DFT results

Mo₂Ni (I4/mcm)
functional: hybrid DFT (HSE06)
calculated band gap: 0.00 eV